DFT results

When hexagonal AuHf3N2 [P63/mmc] is calculated with r2SCAN, the Vzz at the Au nucleus is -50.8 ×10²¹ V/m², the Au-site field-gradient asymmetry parameter is 0.00, the modulus of the gold nuclear quadrupole coupling e²Qq/h is 672 MHz and the highest NQR transition frequency for Au is 336 MHz.

We ran r2SCAN+U shifted to the HSE06 gap on triclinic V9Sb7O32 [P-1] and found that its direct contribution to the absorption coefficient at 589 nm is 7.8 per μm.

We ran r2SCAN on orthorhombic Hf3Ni2Ir [Cmmm] and found that its Vzz at the Ir nucleus is -16.6 ×10²¹ V/m² and its Ir-site field-gradient asymmetry parameter is 0.86.

We ran r2SCAN on Sc5AuZn4 [P4/mmm] and found that its Vzz at the Au nucleus is -10.4 ×10²¹ V/m², its Au-site field-gradient asymmetry parameter is 0.00, its modulus of the gold nuclear quadrupole coupling e²Qq/h is 137 MHz and its highest NQR transition frequency for Au is 68.5 MHz.

When electrons in CdIn4Sb4Se [R3m] is calculated with HSE06 with spin–orbit coupling, the largest ratio of power factor to scattering time at room temperature is 0.50 ×10¹⁰ W/(m K² s), the largest ratio of power factor to scattering time at 600 K is 1.7 ×10¹⁰ W/(m K² s) and the largest ratio of power factor to scattering time at 900 K is 4.2 ×10¹⁰ W/(m K² s).

We ran r2SCAN on NaSr3BiO6 [R-3c] and found that its effective mass of the hole polaron is 14 m_0.

When trigonal NaMnCrCl6 [P-31c] is calculated with r2SCAN with spin–orbit coupling, the magnetic anisotropy constant K is -0.036 MJ/m³ and the magnetocrystalline anisotropy energy is -0.023 meV per magnetic atom.

We ran r2SCAN shifted to the HSE06 gap on BaTiRuO6 [P312] and found that its direct contribution to the absorption coefficient at 589 nm is 13 per μm.